DFT results

We ran r2SCAN with HSE06 band edges on a vacant O site in HILi2O [#62] (remark: further charges may be stable) and found that its (2+/0) charge transition level above the VBM is 1.25 eV and its (2+/0) charge transition level below the CBM is 4.20 eV. We ran HSE06 on a vacant O site next to a Ti atom occupying an In lattice site in c-indium(III) oxide and found that its binding energy of the complex ((Ti(In)–Va(O))³⁺ formed from Ti(In)¹⁺ + Va(O)²⁺, positive = bound) is -0.30 eV and its binding energy of the complex ((Ti(In)–Va(O))¹⁺ formed from Ti(In)¹⁺ + Va(O)¹⁺ + e⁻, positive = bound) is -0.18 eV.